First-principles data

| formula | space group | method | result |
|---|---|---|---|
| Pt₉V₂Nb | P4/mmm | r²SCAN | average Nb Bader charge 1.73 e; average V Bader charge 1.39 e; average Pt Bader charge -0.50 e |
| Sc2Rh5SnGe2 | P4/mbm | r²SCAN | average Sc Bader charge 1.68 e; average Rh Bader charge -0.80 e; average Sn Bader charge 0.51 e; average Ge Bader charge 0.06 e |
| CrLiP₂S₆ | C2/c | r2SCAN+rVV10 | average Li Bader charge 0.90 e; average Cr Bader charge 1.41 e; average P Bader charge 1.27 e; average S Bader charge -0.81 e |
| HgCeLaO₂ | I4mm | r²SCAN | average La Bader charge 1.91 e; average Ce Bader charge 1.91 e; average Hg Bader charge -1.11 e; average O Bader charge -1.35 e |
| Cu₁₂Sr | I4/mmm | r²SCAN | average Sr Bader charge 1.35 e; average Cu Bader charge -0.11 e |
| Ca16Mg12Pd | Cm | r²SCAN | average Ca Bader charge 1.11 e; average Mg Bader charge -1.21 e; average Pd Bader charge -3.21 e |
| Ag₄Sc₄La₅ | I4/m | r²SCAN | average La Bader charge 0.96 e; average Sc Bader charge 0.92 e; average Ag Bader charge -2.05 e |
| Ti5MnIr6 | P2/m | r²SCAN | average Ti Bader charge 1.57 e; average Mn Bader charge 0.83 e; average Ir Bader charge -1.44 e |
| Ti₄Zr₃As₄ | Immm | r²SCAN | average Zr Bader charge 1.24 e; average Ti Bader charge 0.97 e; average As Bader charge -1.90 e |
| Ti₂Ca₃O₇ | Pbcn | r²SCAN | average Ca Bader charge 1.59 e; average Ti Bader charge 2.32 e; average O Bader charge -1.35 e |
| RhLa₃ | Pnma | r²SCAN | average La Bader charge 0.66 e; average Rh Bader charge -1.98 e |
| UHg₂Rb₂Br₆ | C2/m | r2SCAN+rVV10 | average Rb Bader charge 0.86 e; average Hg Bader charge -0.01 e; average U Bader charge 2.21 e; average Br Bader charge -0.65 e |
| SnRhCoZr | F-43m | r²SCAN | average Zr Bader charge 1.56 e; average Co Bader charge -0.31 e; average Rh Bader charge -1.29 e; average Sn Bader charge 0.03 e |
| InLiP₂O₇ | P2₁ | r²SCAN | average Li Bader charge 0.92 e; average In Bader charge 2.13 e; average P Bader charge 3.89 e; average O Bader charge -1.55 e |
| RuY | P6₃/mmc | r²SCAN | average Y Bader charge 1.59 e; average Ru Bader charge -1.59 e |
| Ra2Os7O18 | P-1 | r²SCAN | average Ra Bader charge 1.72 e; average Os Bader charge 2.13 e; average O Bader charge -1.02 e |